Simulation summary

Au2Te2Se (No. 12)
functional: PBEsol
Au-site bond length averaged over the 6 nearest neighbours: 2.775 Å

Ta2PdAuAl2 (No. 12)
functional: r2SCAN
Au-site bond length averaged over the 6 nearest neighbours: 2.574 Å